Crystal; Symmetry; Functional; Computed Eg [eV]
FeCd2Ag; No. 123; HSE12s; 0.00
MgAu2Al; No. 123; HSE06; 0.00